Within HISS, Ba$_3$ZnN$_2$O(1 1 0) surface in P4/mmm (8.6 Å thin film) is found to have an EA of 1.30 eV. Na$_2$HgF$_4$(0 0 1) surface in C2/m (10.2 Å thin film) was studied in r2SCAN, where its EA equals 3.88 eV.